DFT results

Hf2Zr8MnSb5 (I422); r2SCAN; K_0: 117 GPa
Nb2CS MAX phase; PBEsol; shear modulus: 113 GPa; E: 289 GPa
Sr2Ag3In (Cm); r2SCAN+rVV10; K_0: 48 GPa
CuSc8Al7F48 (P-1); r2SCAN; average volume per atom: 13.2 A^3/atom
BaMgO2 (P3121), (10-12) surface; r2SCAN; surface energy γ: 1.10 J m-2
MgZn2S3 (Cmc2_1), aluminum interstitial defect; the study of a defect (r2SCAN, against HSE06's band edges); E_f(defect) at E_F = (E_V + E_C)/2 for the most favorable chemical potentials: 3.16 eV; midgap interstitial formation energy E_form relative to the elemental phase: 2.87 eV
Fe3Al2Ge(112) (C2/m); r2SCAN+rVV10; E_vac − E_F: 4.54 eV
Ca16Cr15AsO48 (P-1); r2SCAN+U; formation enthalpy: -2.63 eV per atom